Computed values

According to hybrid DFT (HSE06), Ba₈La₁₅O₃₂W (R3̄m, #166) has a ΔHf of -3.14 eV/atom.

At the DFT (r2SCAN) level, Au₆CuZn₂(110) (P4₂/mnm, #136) shows a surface energy γ of 0.96 J/m².

At the r2SCAN+rVV10 level, Cd8Zn3IrTe12 (P1) shows a volume of 32.2 A^3/atom.

At the DFT (r2SCAN) level, Ni₄VZn₃ (I4/mmm, #139) shows a current spin polarization (I_maj − I_min)/(I_maj + I_min) of 8 %, a smallest principal plasma frequency of 3.09 eV, a free-carrier plasma frequency along the direction where it is highest of 4.00 eV, a ρ × λ of 13.8 10⁻¹⁶ Ω m², a ρ0λ along the optimal transport axis of 10.2 10⁻¹⁶ Ω m² and a highest ρλ among the transport axes of 16.7 10⁻¹⁶ Ω m².

At the r2SCAN+rVV10 level, Sr2FeTaO6 (C2/m) shows a m*_DOS,e of 6.04 m₀, a valence-band DOS effective mass of 3.45 m₀, a minimum interband spacing to the next-higher band over near-edge electron states of 0.01 eV, a m*e along the lightest axis of 1.50 m₀, a m*e along the heaviest axis of 29.36 m₀ and an energy separation between the CBM and the opposite-spin conduction band edge of 0.00 eV.

At the r2SCAN+rVV10 level, the (401) surface of Sc5HfC4 (C2/m) shows a workfunction of 3.37 eV.

At the the study of a defect (r2SCAN+rVV10, along one configuration coordinate) level, Co on Cu's site in CuGaTeSe (I212121) shows a full width at half maximum of the defect emission at room temperature of 0.19 eV and a HR factor of the defect of 6.9.

At the DFT (r2SCAN) level, Al32H (P-43m) (no spin) shows a calculated band-gap energy of 0.00 eV.

In experiments on Ta (Im-3m), the work function is 4.15 eV (single crystal, (001) face). At the DFT (r2SCAN) level, beta-Ta(001) (P4₂/mnm, #136) shows a workfunction of 3.92 eV.

According to DFT-LDA, Hf₅N₅O₂ (C2/m, #12) has a bulk modulus B of 271 GPa.

According to DFT (r2SCAN), BiO₄Pd₂ (P1̄, #2) has a magnetization M of 0.00 Bohr magnetons per atom.

According to HSE06 with spin-orbit coupling where it matters, at 300 K, PtGeS (Pca21) has a hole density-of-states effective mass (HSE06) of 0.95 m₀.